Compound & Space group & System & Theory & Calculated lowest direct band-gap energy E_dir [eV] & measured \\
\hline
thortveitite-type Y2Si2O7 & - & -3% equibiaxial strain in (100) & HSE06@PBE & 6.571 & - \\
WSTe & - & sheet & HSE06+D3(BJ) & 1.836 & - \\
2H-SiC & P63mc & initially wurtzite & LDA & 3.894 & SiC (3C, F-43m): smallest direct gap = 6.0 eV (298 K) \\
SnSSe & - & sheet & HSE03 & 1.723 & - \\
GeSn2ZnO4 & Imm2 & under an applied pressure of 3 GPa & HSE06@PBE & 2.056 & - \\
K2NaCl3 & P-3m1 & -1.5% equibiaxial strain in (0001) & GW (G₀W₀@LDA) & 8.091 & - \\
ZnSiN2 & R3m & +1.6% equibiaxial strain in (0001) & LDA & 0.741 & - \\
ScY2AlO6 & R3 & using the ScIn2AlO6 cell parameters & B3LYP & 6.906 & - \\
SrAl2ZrO6 & P4/mmm & at 4 GPa & r²SCAN+D3(BJ) & 2.783 & - \\
ordered W0.5Mo0.5O3 & Pm & uniaxial ε_[010] = +2.4%, ε⊥ = 0 & PBE0@PBE & 4.489 & - \\
Sc2AlN3 & P-3m1 & - & WC & 1.793 & - \\
FeSi-type OsSi & P213 & +2% (111) biaxial strain, out-of-plane dimension fixed & PBEsol & 0.515 & unstrained OsSi (P213): band gap = 0.34 eV (direct) \\